Formula  Case  Functional  Remark  Result
carbon-doped oxide (SiCOH) with one CH3 for every three Si (amorphous Si30C10O55H30 model)  reaction Si-CH3 + HBr → Si-Br + CH4 of one molecule with one Si-CH3 bond, at the saddle point for cleavage of one 1.83 Å bond selected for a low-lying TS, attacked Si coordinated to 3 O and 1 C, departing C to 3 H and 1 Si at 110°, 110° and 112° relative to that bond  r2SCAN+rVV10  the glass is a bond-switching model  imaginary wavenumber ν̃‡ with the spectator glass atoms fixed 248 1/cm; Si–C distance (attacked atom to leaving atom) 2.19 Å; Si(attacked)–Br(molecule) distance 3.01 Å; Br(molecule)–H(transferred) distance 2.01 Å; C(leaving)–H(transferred) distance 1.22 Å
amorphous SiOCN with 11% H (modelled as Si40O40N18C10H14)  reaction Si-N + CH3OH → Si-OCH3 + H-N of one molecule with one Si-N bond, at one 1.75 Å bond picked for a low product, with the attacked Si bonded to 2 O and 2 N, and the leaving N to 3 Si at angles of 125° and 126° to the bond, at the transition state  r2SCAN+rVV10  the glass is a bond-switching model  imaginary wavenumber ν̃‡ with the spectator glass atoms fixed 886 1/cm; Si–N distance (attacked atom to leaving atom) 1.90 Å; Si(attacked)–O(molecule) distance 1.95 Å; O(molecule)–H(transferred) distance 1.29 Å; N(leaving)–H(transferred) distance 1.22 Å
hydrogenated amorphous silicon, with 10% H (modelled as H12Si108)  reaction Si-Si + CH3OH → Si-OCH3 + H-Si of one molecule with one Si-Si bond, at one 2.38 Å bond picked as typical, with the attacked Si bonded to 4 Si, and the leaving Si to 4 Si at angles of 96°, 110° and 131° to the bond, at the transition state  r2SCAN+rVV10  a learned potential made the glass; other bonds change too; the highest of 2 saddles  imaginary wavenumber ν̃‡ with the spectator glass atoms fixed 1128 1/cm; Si(attacked)–Si(leaving) distance 2.62 Å; Si(attacked)–O(molecule) distance 3.07 Å; O(molecule)–H(transferred) distance 1.52 Å; Si(leaving)–H(transferred) distance 1.83 Å
a-GeS2  reaction Ge-S + NH3 → Ge-NH2 + H-S of one molecule with one Ge-S bond, transition state for attack on a representative 2.23 Å Ge–S bond, attacked Ge coordinated by 4 S, leaving S by 2 Ge at 109° to that bond  r2SCAN+rVV10  a learned potential made the glass; a higher saddle may lie on the way  imaginary wavenumber ν̃‡ with the spectator glass atoms fixed 200 1/cm; Ge–S distance (attacked atom to leaving atom) 3.14 Å; Ge(attacked)–N(molecule) distance 1.85 Å; N(molecule)–H(transferred) distance 2.01 Å; S(leaving)–H(transferred) distance 1.37 Å
a-La2O3  reaction La-O + H2 → La-H + H-O of one molecule with one La-O bond, at the transition state for one representative 2.41 Å La–O bond, attacked La coordinated by 7 O, leaving O by 3 La at 104° and 122° to that bond  r2SCAN+rVV10  a learned potential made the glass; other bonds change too; the attacked bond doesn't fully break; the product is barely a minimum  imaginary wavenumber ν̃‡ with the spectator glass atoms fixed 52 1/cm; La–O distance (attacked atom to leaving atom) 2.62 Å; interatomic distance from the attacked La center to the attacking H of the reacting molecule 2.66 Å; H–H separation between the attacking and transferring atoms of the molecule 1.05 Å; O(leaving)–H(transferred) distance 1.18 Å
amorphous SiOₓ with x = 1.5 (modelled as Si44O66)  reaction Si-Si + H2 → Si-H + H-Si of one molecule with one Si-Si bond, at one 2.36 Å bond picked for a low transition state and for a low product, with the attacked Si bonded to 2 O and 2 Si, and the leaving Si to 2 O and 2 Si at angles of 100°, 101° and 108° to the bond, at the transition state  r2SCAN+rVV10  the glass is a bond-switching model; other bonds change too; the highest of 2 saddles  imaginary wavenumber ν̃‡ with the spectator glass atoms fixed 837 1/cm; Si(attacked)–Si(leaving) distance 2.73 Å; interatomic distance from the attacked Si center to the attacking H of the reacting molecule 1.69 Å; H–H separation between the attacking and transferring atoms of the molecule 1.26 Å; Si(leaving)–H(transferred) distance 2.43 Å
a-ZnSnO3  reaction Sn-O + H2O → Sn-OH + H-O of one molecule with one Sn-O bond, at one 2.29 Å bond picked for a low product, with the attacked Sn bonded to 6 O, and the leaving O to 2 Zn and 2 Sn at angles of 97°, 102° and 133° to the bond, at the transition state  r2SCAN+rVV10  a learned potential made the glass; other bonds change too; the attacked bond doesn't fully break  imaginary wavenumber ν̃‡ with the spectator glass atoms fixed 683 1/cm; Sn–O distance (attacked atom to leaving atom) 2.29 Å; Sn(attacked)–O(molecule) distance 2.27 Å; O(molecule)–H(transferred) distance 1.23 Å; O(leaving)–H(transferred) distance 1.18 Å
amorphous Si40O70 cell representing SiOₓ at x = 1.75  reaction Si-Si + NH3 → Si-NH2 + H-Si of one molecule with one Si-Si bond, at one 2.3 Å bond picked for a low product, with the attacked Si bonded to 3 O and 1 Si, and the leaving Si to 3 O and 1 Si at angles of 110°, 110° and 111° to the bond, at the transition state  r2SCAN+rVV10  the glass is a bond-switching model; other bonds change too  imaginary wavenumber ν̃‡ with the spectator glass atoms fixed 1162 1/cm; Si(attacked)–Si(leaving) distance 2.56 Å; Si(attacked)–N(molecule) distance 1.79 Å; N(molecule)–H(transferred) distance 1.51 Å; Si(leaving)–H(transferred) distance 1.79 Å